wurtzite GaN with As on 2.08% of the anion sites, stress-free, Ga48N47As cell by DFT (LDA) (remark: not checked against measurements) -> cell parameter a 3.169 angstrom, c-axis lattice constant 5.168 angstrom
HF* → F* + H* on Co(0001) by harmonic transition-state theory on r2SCAN+rVV10//rev-vdW-DF2 (remark: the same calculation in rev-vdW-DF2 missed its lab check on barriers) -> base-10 logarithm of the forward reaction rate constant in s⁻¹ at 200 °C 8.1, base-10 logarithm of the forward reaction rate constant in s⁻¹ at 300 °C 8.7, base-10 logarithm of the forward reaction rate constant in s⁻¹ at 400 °C 9.1, log10 of the reverse rate constant in s⁻¹ at 300 °C, per site at unit coverages -1.3, common logarithm of the reaction probability per molecule striking the surface from the gas at 300 °C -3.0
non-crystalline In–Ga–Zn oxide with [In]:[Ga]:[Zn] = 3:1:2, O atom (of a hydroxyl; neighbours In at 2.17 Å (which has 5 O), In at 2.29 Å (5 O), In at 2.38 Å (5 O); H at 0.972 Å; 0.97 Å from the defect) at an O vacancy holding two H (charge +2; as one H on metal and a hydroxyl; the missing O was bonded to 4 In; nearest metals In at 2.0 Å, In at 2.2 Å, In at 2.3 Å, In at 2.5 Å and Ga at 3.5 Å) by HSE06 ΔSCF on r2SCAN geometries (remark: a learned potential made the glass; includes a lasting rearrangement of the glass; without the cell's charged background, about 0.2 eV higher per unit of positive charge) -> O 1s BE shift vs. mean O BE of the defect-free film 2.17 eV
silicon (100) surface in the 2×1 reconstruction with one chlorine atom bonded to each dimer atom, O atom (in C3H6O2; bonded to H and C) of reacted EtCOOH (inserted into a surface Si-Si bond), at a coverage of 0.85/nm² by PBEsol ΔSCF on r2SCAN+rVV10 geometries (remark: other products may be lower) -> E$_B$(O 1s) (adsorbate-free surface E$_{vac}$ = 0, calibrated to one experimental line) 538.25 eV
Cl substituting for Ni at the Σ7 (321)[-111] symmetric tilt grain boundary in CsCl-type NiAl, most stable site, one solute atom per 0.92 nm² by DFT-r2SCAN -> minimum Cl-Al distance from the solute 2.24 angstrom, minimum Cl-Ni distance from the solute 2.31 angstrom, Bader charge of solute Cl -1.08 e, V$_{Vor}$(Cl solute) 15.4 Å3
perovskite (SrTiO$_3$)_8 containing 4 substitutional Ca at Sr positions, one quasi-random cell, (001) film at -3% biaxial strain, space group P42mc, pseudocubic axes a ≤ b by r2SCAN+rVV10 (remark: not checked against measurements; the perovskite cell's tilts and polarity may come from its cation order; for one orientation of the dopants; omits the quantum motion that keeps real SrTiO3 non-polar; includes local shifts around the defects) -> mean Ti polar displacement along the a axis 0.000 angstrom, average polar displacement of Ti along b 0.000 angstrom, mean Ti polar displacement along the c axis 0.265 angstrom
gaseous MoClBr2, name: dibromochloromolybdenum by ωB97M-V without VV10//ωB97X-D3(BJ) -> μ 0.10 D
single Na atom on freestanding pristine monolayer MoTe$_2$ in the 1H phase by rev-vdW-DF2 on r2SCAN+rVV10 geometries (remark: not checked against measurements) -> activation energy for penetration of the sheet from the site where it lands 3.52 eV
amorphous SiO2 with 4.1 OH per nm², reaction O-H* + RuO4 → O-RuO3(OH)* at a full inhibitor layer of butyltrihydroxysilane (bound by Si(nBu)(OH)3 + H* → SiC4H11O2* + H2O; 2.8 per nm²), less one molecule per cell,, 1.45 nm² cell by r2SCAN+rVV10 (remark: one patch of a glass that a learned potential made; the slab has a lower form) -> Bader partial charge on the reacting H atom in the transition-state structure 0.65 e, Bader partial charge on the reacting Ru atom in the transition-state structure 2.46 e
a shorted capacitor of wurtzite Al0.67Sc0.33N (0001) between Pt(111) electrodes, 8 cation planes thick, ordered alloy with zigzag chains of the rarer cation, fcc Pt strained to fit the film, abrupt single-domain model, with Al in place of all the outermost cations at its top interface, polarized toward the top interface by LDA on r2SCAN+rVV10 geometries (remark: the same calculation in HSE06 missed its lab check) -> φ$_{Bn}$ at the interface where P points from the electrode into the film 1.40 eV, n-type Schottky barrier with polarisation pointing towards the interface 1.53 eV, hole injection barrier at the electrode from which the polarization points away 1.31 eV, p-type Schottky barrier with polarisation pointing towards the interface 1.17 eV
interstitial H in amorphous In-Ga-Zn oxide (In:Ga:Zn = 3:1:1), 168-atom sample no. 3 by DD-PBE0 + transition-state theory with r2SCAN prefactors (remark: a learned potential made the glass; the activation energy is too high, to judge by measurements; corrected for the glass's own relaxation) -> activation energy of the defect's diffusivity at charge +1, 100 to 400 °C 1.21 eV, log10 of the diffusion pre-exponential factor D$_0$ in cm²/s, charge state +1, 100 to 400 °C -1.2
pair of neutral Sc and Mn atoms in vacuum, for the lowest-energy unrestricted determinant found by scalar-relativistic r2SCAN -> twice the total spin projection (2S_z) at 0.2 Å 2, twice the total spin projection (2S_z) at 0.25 Å 2, twice the total spin projection (2S_z) at 0.3 Å 2, twice the total spin projection (2S_z) at 0.35 Å 2, twice the total spin projection (2S_z) at 0.4 Å 2, twice the total spin projection (2S_z) at 0.45 Å 2
amorphous-phase GeS$_2$, one He atom, at the limiting aperture of a single model cell, centered 2.38 Å from the closest atom of the undeformed glass, with a nearest contact of 2.63 Å from diffusant He to network S by transition-state theory on r2SCAN+rVV10 (remark: not checked against measurements; a learned potential made the glass; a lower path may be missing; uncertain by an order of magnitude or more; a real film may be far more permeable) -> decimal logarithm of the permeability P (mol m⁻¹ s⁻¹ Pa⁻¹) of that simulation cell in the dilute-gas limit at 25 °C -16.5, decimal logarithm of the permeability P (mol m⁻¹ s⁻¹ Pa⁻¹) of that simulation cell in the dilute-gas limit at 200 °C -15.0, decimal logarithm of the permeability P (mol m⁻¹ s⁻¹ Pa⁻¹) of that simulation cell in the dilute-gas limit at 400 °C -14.3
fluorinated monoclinic ZrO$_2$($\bar{1}$11) surface at a F coverage of 18.0 nm⁻², reaction Zr(NH3)2* + 4 F* → Zr vacancy + ZrF4(NH3)2(g) at a top Zr atom (originally bonded to already come out onto the surface, 6.4 Å from its site, and has 6 F), with surface reconstruction, 1.33 nm² surface cell by HSE06-D3(BJ)//r2SCAN+rVV10 (remark: not checked against measurements; includes a rearrangement of the surface; the surface has many rebuilt forms, and lower ones may exist; the surface is metastable, as it has a lower form) -> ΔE$_{des}$ of the etch product 3.49 eV
gas-phase dissociative electron attachment e⁻ + Si(NMe2)2 → Si(NMe2) + NMe2⁻ by r2SCAN-D4//ωB97X-D3(BJ) (remark: not checked against measurements) -> thermochemical threshold at 0 K 2.86 eV
dangling bond of Ge3≡Ge• type near the Ge(001)/HfO$_2$ interface, 0.6 Å into the Ge from interface 2, the lower (001) face of Ge against HfO2, Fermi level at the VBM of Ge, against H2 molecules by HISS (remark: one site in one model; not checked against measurements) -> E$_f$ from the H-passivated site, q = +1 1.10 eV, E$_f$ from the H-passivated site, q = 0 0.94 eV, E$_f$ from the H-passivated site, q = -1 1.19 eV
amorphous In-Ga-Zn oxide (In:Ga:Zn = 2:3:1), O atom (bonded to 1 In and 2 Ga; to 1 In and 3 Ga without the defect; 3.30 Å from the defect) at interstitial H (charge -1; as a hydroxyl; nearest metals Zn at 2.5 Å, Ga at 2.5 Å, Ga at 2.6 Å, Ga at 2.8 Å and Ga at 3.2 Å) by DFT-r2SCAN (remark: such values missed their lab check; a learned potential made the glass; metals trap two of the electrons, and in HSE06 such forms are almost never as stable as charge +1) -> nuclear quadrupole coupling constant C_Q of ¹⁷O 5.13 MHz, quadrupole asymmetry parameter η 0.20
bare W(110), reaction Hf(NEtMe)4 → Hf(NEtMe)3* + NEtMe* (Hf(NEtMe)4 = tetrakis(ethylmethylamido)hafnium) at a full inhibitor layer of acetic acid (bound by AcOH → C2H3O2* + ½ H2; 7.4 per nm²), less one molecule per cell,, 1.48 nm² cell by optB88-vdW//r2SCAN+rVV10 (remark: not checked against measurements; from a constrained structure, not a true saddle; the inhibitors move aside, over an unknown barrier) -> apparent barrier (transition state vs. separated reactants) 4.42 eV, activation barrier relative to the adsorbed state 5.20 eV, inhibitor-induced shift in transition-state energy (inhibited minus uninhibited surface, each at its best site) 7.10 eV
V_O defect in amorphous In-Ga oxide, In/Ga = 1/2, 180-atom cell, configuration 3 by HSE06 (relaxed in HSE06) + transition-state theory with r2SCAN prefactors (remark: a learned potential made the glass; not checked against measurements) -> log10 D (cm²/s) at 100 °C, E$_F$ at the CBM, with trapping in charge state 0 -14.7, log10 D (cm²/s) at 200 °C, E$_F$ at the CBM, with trapping in charge state 0 -11.8, log10 D (cm²/s) at 300 °C, E$_F$ at the CBM, with trapping in charge state 0 -10.0, log10 D (cm²/s) at 400 °C, E$_F$ at the CBM, with trapping in charge state 0 -8.8
hfac adsorbed on Al-terminated θ-CuAl2(001), hfac: hexafluoroacetylacetonate by rev-vdW-DF2 (remark: the surface itself rearranges) -> net charge of the adsorbed species by Bader analysis -3.96 e, adsorption-induced work function shift Δφ for a surface area of 1.83 nm² per adsorbate 0.70 eV, harmonic ν$_{max}$ of the adsorbate 2971 cm⁻¹
reaction Ta((CH3)3CN)(N(CH3)2)3* → Ta((CH3)3CN)(N(CH3)2)2* + N(CH3)2* on Si-terminated TaSi2(10-12) by rev-vdW-DF2 (remark: this method missed its lab check) -> E$_a$ from the adsorbed reactant 0.53 eV, transition-state level on the energy profile, with the gas-phase reactant as zero -1.76 eV
the gas-phase reaction Al(N(CH3)2)2(EtCp) → AlH(N(CH3)2)(EtCp) + CH3NCH2 by r2SCAN+rVV10//PBE0-D3(BJ) (remark: not checked against measurements) -> molar reaction enthalpy at 298 K 154.2 kJ/mol
amorphous In-Ga-Zn oxide (In:Ga:Zn = 1:1:2), Zn atom (bonded to 4 O at 1.91 to 2.09 Å), defect-free, quenched sample 5 by r2SCAN with semicore states (remark: such values missed their lab check; a learned potential made the glass) -> ⁶⁷Zn NMR quadrupolar coupling parameter C_Q -23.0 MHz
MoSi$_2$ in I4/mmm, #139, interstitial titanium diffusion by RPBE on r2SCAN geometries (remark: not checked against measurements) -> migration barrier within the (001) plane 1.14 eV, activation energy for migration in three dimensions 2.91 eV